Calculated properties

Q: What does DFT (LDA) give for cinnabar-type mercury selenide (P3_221) (at 0.5 GPa)?
A: The directionally averaged hole effective mass (harmonic mean) is 0.721 m_e.
Experiment gives HgSe (zinc blende, F-43m) at ambient pressure a hole mass of 0.78 m_e (single value).